rev-vdW-DF2 predicts that the bond scission of adsorbed SiH₂F that gives SiHF* and H* on tungsten (110) has a breaking Si-H bond distance at the TS of 2.24 Å, a ν_imag of the transition state (magnitude, slab frozen) of 433 1/cm and a net Bader charge on the adsorbate in the activated complex of -0.65 e.

rev-vdW-DF2 gives the reaction cyclo[C(CH2CH3)(SiH)CHCHCHCH]* → cyclo[C(CH2CH3)(Si)CHCHCHCH]* + H* on Si-terminated IrSi(011) (axes b < a < c) a breaking Si-H bond distance at the TS of 2.22 Å, a ν_imag of the transition state (magnitude, slab frozen) of 313 1/cm, a net Bader charge on the adsorbate in the activated complex of -0.29 e and a ZPE difference between transition state and initial state of -0.05 eV.

rev-vdW-DF2 predicts that the bond-breaking step Si₂H₆* → SiH₃SiH₂* + hydrogen adatom on molybdenum (110) with a preadsorbed N(CH₃)₂ density of 4.5 nm⁻² (periodic surface cell of 1.12 square nanometres) (remark: the saddle is mainly another motion than the bond's breaking) has a breaking Si-H bond distance at the TS of 1.58 Å, a ν_imag of the transition state (magnitude, slab frozen) of 73 1/cm, a net Bader charge on the adsorbate in the activated complex of -0.11 e and a ZPE difference between transition state and initial state of -0.01 eV.

rev-vdW-DF2 predicts that the SiH₄* + F* -> SiH₃* + HF* step on the Si-terminated C54-TiSi₂(111) slab (remark: the barrier may be far too high, as the path may not begin at the reactant's lowest pose) has a breaking Si-H bond distance at the TS of 1.83 Å, a length of the forming H-F bond in the transition state of 1.30 Å, a ν_imag of the transition state (magnitude, slab frozen) of 1126 1/cm, a net Bader charge on the adsorbate in the activated complex of -0.68 e and a ZPE difference between transition state and initial state of -0.10 eV.

rev-vdW-DF2 predicts that the reaction SiH4* + Cl* → SiH3* + HCl* on Cu(111) has a breaking Si-H bond distance at the TS of 2.05 Å, a length of the forming H-Cl bond in the transition state of 1.55 Å, a ν_imag of the transition state (magnitude, slab frozen) of 653 1/cm, a net Bader charge on the adsorbate in the activated complex of -0.28 e and a ZPE difference between transition state and initial state of -0.11 eV.

rev-vdW-DF2 predicts that dissociation of adsorbed SiHCl into adsorbed SiCl and an adsorbed H atom on Si-terminated PtSi(011) (axes b < a < c) has a breaking Si-H bond distance at the TS of 1.96 Å, a ν_imag of the transition state (magnitude, slab frozen) of 570 1/cm, a net Bader charge on the adsorbate in the activated complex of -0.14 e and a ZPE difference between transition state and initial state of -0.08 eV.

rev-vdW-DF2 predicts that the reaction cyclo[CH(SiH)CHCHCHCH]* → cyclo[CH(Si)CHCHCHCH]* + H* on Ni/Si-terminated NiSi(010) (axes b < a < c) has a breaking Si-H bond distance at the TS of 1.77 Å, a ν_imag of the transition state (magnitude, slab frozen) of 776 1/cm, a net Bader charge on the adsorbate in the activated complex of -1.16 e and a ZPE difference between transition state and initial state of -0.11 eV.

rev-vdW-DF2 predicts that conversion of the ring species cyclo[C(CF₃)CHC(CF₃)OSiHO]* to cyclo[C(CF₃)CHC(CF₃)OSiO]* with release of H* onto Ir(211) (remark: the saddle is mainly another motion than the bond's breaking) has a breaking Si-H bond distance at the TS of 1.51 Å, a ν_imag of the transition state (magnitude, slab frozen) of 139 1/cm, a net Bader charge on the adsorbate in the activated complex of 0.11 e and a ZPE difference between transition state and initial state of -0.05 eV.

rev-vdW-DF2 predicts that SiH₃CH₂CHCH₂_ads → SiH₂CH₂CHCH₂_ads + H_ads on silicon-terminated CoSi₂(111) has a breaking Si-H bond distance at the TS of 1.72 Å, a ν_imag of the transition state (magnitude, slab frozen) of 427 1/cm, a net Bader charge on the adsorbate in the activated complex of -0.92 e and a ZPE difference between transition state and initial state of -0.08 eV.

rev-vdW-DF2 gives the surface reaction Si₂H₆_ads → SiH₃SiH₂_ads + H_ads on tetragonal MoSi₂(110) terminated by both Mo and Si atoms (remark: it probably has a faster way to split) a breaking Si-H bond distance at the TS of 3.41 Å, a ν_imag of the transition state (magnitude, slab frozen) of 514 1/cm, a net Bader charge on the adsorbate in the activated complex of -0.98 e and a ZPE difference between transition state and initial state of -0.05 eV.

rev-vdW-DF2 gives SiHBr₃(a) → SiBr₃(a) + H(a) on the Si-terminated (112) face of the tetragonal polymorph of WSi₂ a breaking Si-H bond distance at the TS of 1.57 Å, a ν_imag of the transition state (magnitude, slab frozen) of 96 1/cm, a net Bader charge on the adsorbate in the activated complex of -0.30 e and a ZPE difference between transition state and initial state of -0.07 eV.

rev-vdW-DF2 predicts that SiHBr_ads → SiBr_ads + H_ads on silicon-terminated TaSi₂(10-12) has a breaking Si-H bond distance at the TS of 1.98 Å, a ν_imag of the transition state (magnitude, slab frozen) of 346 1/cm, a net Bader charge on the adsorbate in the activated complex of -0.52 e and a ZPE difference between transition state and initial state of -0.06 eV.

rev-vdW-DF2 predicts that the surface step Si₂H₆* + Cl* → SiH₃SiH₂* + HCl* on the Co/Si-terminated (100) face of CoSi has a breaking Si-H bond distance at the TS of 2.07 Å, a length of the forming H-Cl bond in the transition state of 1.51 Å, a ν_imag of the transition state (magnitude, slab frozen) of 526 1/cm, a net Bader charge on the adsorbate in the activated complex of -0.21 e and a ZPE difference between transition state and initial state of -0.12 eV.

rev-vdW-DF2 gives the surface reaction SiH₃Cl* → SiH₂Cl* + H* on the Si-terminated MnP-type RhSi(011) surface (axes b < a < c) a breaking Si-H bond distance at the TS of 1.59 Å, a ν_imag of the transition state (magnitude, slab frozen) of 45 1/cm, a net Bader charge on the adsorbate in the activated complex of -0.02 e and a ZPE difference between transition state and initial state of 0.00 eV.

rev-vdW-DF2 gives H loss from Si₂H₆* to give SiH₃SiH₂* and H* on the Si-terminated (210) facet of TiSi (axis convention b < c < a) (remark: the barrier may be far too high, as the path may not begin at the reactant's lowest pose) a breaking Si-H bond distance at the TS of 2.07 Å, a ν_imag of the transition state (magnitude, slab frozen) of 628 1/cm, a net Bader charge on the adsorbate in the activated complex of -0.77 e and a ZPE difference between transition state and initial state of -0.11 eV.

rev-vdW-DF2 predicts that SiHCl₃_ads → SiCl₃_ads + H_ads on silicon-terminated NiSi₂(111) has a breaking Si-H bond distance at the TS of 1.61 Å, a ν_imag of the transition state (magnitude, slab frozen) of 168 1/cm, a net Bader charge on the adsorbate in the activated complex of -0.33 e and a ZPE difference between transition state and initial state of -0.09 eV.